At the PBEsol level, Hf_Sn (3-fold site) in SnSTe (space group R3m, No. 160) (1/8 substitution) shows a density of states within about 0.4 eV of the Fermi level of 0.409 states/eV per atom. According to PBEsol, W_Hf (6-fold site) in Hf3Ge2 (space group P4/mbm, No. 127) (1/18 substitution) has a density of states within about 0.4 eV of the Fermi level of 0.596 states/eV per atom. According to HISS, UAuCu4 (space group F-43m) (remark: not the ground state) has a density of states within about 0.4 eV of the Fermi level of 0.590 states/eV per atom, a spin polarisation near the Fermi level of 79.26 % and a largest spin moment on one atom of 1.177 μB. At the r2SCAN level, Mo substituting for Si in FeSi2 (space group P4/mmm) (1 in 16) shows a density of states within about 0.4 eV of the Fermi level of 0.423 states/eV per atom. According to HSEsol, Va_Cr (q = 0) (site 2 of 4) in Ta3Cr8Ga (space group P3m1, No. 156) (supercell size: 36 atoms) has a density of states within about 0.4 eV of the Fermi level of 0.524 states/eV per atom. At the r2SCAN level, Pd3AgZn (space group C2/m, No. 12) shows a density of states within about 0.4 eV of the Fermi level of 0.388 states/eV per atom. At the HSE12s level, Va_Eu (q = 0) (next to 3 Cu, 6 P and 3 Zn) in Eu3Cu2Zn2P4 (space group P-3m1, No. 164) (supercell size: 33 atoms) shows a density of states within about 0.4 eV of the Fermi level of 0.241 states/eV per atom, a spin polarisation near the Fermi level of 45.85 %, a net spin moment of the cell of 54.97 μB and a largest spin moment on one atom of 6.930 μB. At the PBEsol level, Mn_Fe (9-fold site) in HfFe5B2 (space group Immm, No. 71) (1/15 substitution) shows a density of states within about 0.4 eV of the Fermi level of 0.707 states/eV per atom, a spin polarisation near the Fermi level of -13.88 %, a net spin moment of the cell of 26.27 μB and a largest spin moment on one atom of 1.868 μB.